[PBEsol] intermetallic MgYTl, (10-10) slab, t ≈ 13 Å, outermost Tl atoms replaced with Al: average nearest-neighbor distance ⟨dNN⟩ = 2.940 Å, vertical height h between the lowest and highest atoms = 11.50 Å, nearest-neighbour separation between a substitutional atom and the host film = 2.792 Å
[r²SCAN] intermetallic CrPd5Au6 (001) surface [Immm, #71], 11.9 Å slab (remark: not the ground state): average nearest-neighbor distance ⟨dNN⟩ = 2.791 Å, vertical distance between the film's topmost and bottommost nuclei = 10.04 Å, shortest nearest-neighbor distance = 2.749 Å
[r²SCAN] intermetallic Ba3Au (11-20) surface [R-3m, #166], 13.8 Å slab: average nearest-neighbor distance ⟨dNN⟩ = 3.547 Å, vertical distance between the film's topmost and bottommost nuclei = 11.77 Å, shortest nearest-neighbor distance = 3.196 Å
[r²SCAN] Sc4RhGa3 [P4/mmm], (110) surface, 7.0 Å film: average nearest-neighbor distance ⟨dNN⟩ = 2.823 Å, vertical distance between the film's topmost and bottommost nuclei = 4.924 Å, shortest nearest-neighbor distance = 2.611 Å
[r²SCAN] intermetallic ZrPdAg (11-20) surface [P6_3/mmc, #194], 4.7 Å slab: average nearest-neighbor distance ⟨dNN⟩ = 2.624 Å, vertical distance between the film's topmost and bottommost nuclei = 3.114 Å, shortest nearest-neighbor distance = 2.547 Å
[r²SCAN] Si3CSn2 (010) surface [Cm, #8], 3.8 Å slab: average nearest-neighbor distance ⟨dNN⟩ = 2.059 Å, vertical distance between the film's topmost and bottommost nuclei = 3.547 Å, shortest nearest-neighbor distance = 1.796 Å
[r²SCAN] CuIrS2 (copper iridium sulfide) [R-3m, #166], (11-20) slab, 3.6 Å slab: average nearest-neighbor distance ⟨dNN⟩ = 2.179 Å, vertical distance between the film's topmost and bottommost nuclei = 1.883 Å, shortest nearest-neighbor distance = 2.150 Å
[r²SCAN] intermetallic ScIrCoIn (110) surface [F-43m, #216], 8.9 Å slab: average nearest-neighbor distance ⟨dNN⟩ = 2.606 Å, vertical distance between the film's topmost and bottommost nuclei = 7.363 Å, shortest nearest-neighbor distance = 2.497 Å
[r2SCAN+D3(BJ)] HfSnPtSe6 (hafnium tin platinum selenide) [R3, #146], nanosheet, 2 ML: average nearest-neighbor distance ⟨dNN⟩ = 2.567 Å, vertical height h between the lowest and highest atoms = 9.237 Å, average interlayer spacing = 6.199 Å
[r²SCAN] intermetallic Ni2CuAl4 (11-20) surface [R-3m, #166], 6.1 Å slab: average nearest-neighbor distance ⟨dNN⟩ = 2.427 Å, vertical distance between the film's topmost and bottommost nuclei = 4.245 Å, shortest nearest-neighbor distance = 2.339 Å
[r²SCAN] intermetallic Sc4Pd2AgIn (10-10) surface [R-3m, #166], 6.8 Å slab: average nearest-neighbor distance ⟨dNN⟩ = 2.758 Å, vertical distance between the film's topmost and bottommost nuclei = 5.707 Å, shortest nearest-neighbor distance = 2.518 Å
[r²SCAN] GaAl2PAs2 [Immm], (001) surface, 5.7 Å film: average nearest-neighbor distance ⟨dNN⟩ = 2.518 Å, vertical distance between the film's topmost and bottommost nuclei = 3.914 Å, shortest nearest-neighbor distance = 2.425 Å
[HSE06] Pb4Se3Te (110) surface [P4/mmm, #123], 15.5 Å slab: average nearest-neighbor distance ⟨dNN⟩ = 2.972 Å, vertical distance between the film's topmost and bottommost nuclei = 12.93 Å, shortest nearest-neighbor distance = 2.878 Å
[r²SCAN] intermetallic TaW2Mo (110) surface [F-43m, #216], 6.7 Å slab: average nearest-neighbor distance ⟨dNN⟩ = 2.702 Å, vertical distance between the film's topmost and bottommost nuclei = 4.521 Å, shortest nearest-neighbor distance = 2.663 Å
[HSE06] delta-LiAlO2 (110) surface, 6.9 Å slab: average nearest-neighbor distance ⟨dNN⟩ = 1.841 Å, vertical distance between the film's topmost and bottommost nuclei = 5.613 Å, shortest nearest-neighbor distance = 1.740 Å
[PBEsol] TaSbO5 [Pmc2_1, #26] (remark: doubtful: the cells may differ in a second way, such as a distortion that only some of them made, so their differences needn't come from the stated change): average nearest-neighbor distance ⟨dNN⟩ = 1.923 Å, lattice constant a = 3.834 Å, b-axis lattice constant = 3.865 Å, lattice parameter c = 13.02 Å